According to DFT (LDA), AlSb in F-43m has a computed widest gap near the Fermi level of 1.155 eV and a computed gap between filled and empty levels of 1.155 eV. Experiment gives AlSb (F-43m) a band gap of 1.58 eV (sphalerite, 300 K, indirect).

At the DFT (PBEsol) level, an In atom occupying a Ge lattice site (In_Ge) in ZnGeN₂ in R3m (substituted fraction x = 1/7) shows a lattice constant a of 3.198 Å, a lattice constant c of 15.88 Å, a mean distance from the doped site to its 4 nearest neighbours of 2.156 Å and a change in volume per atom of 1.745 %.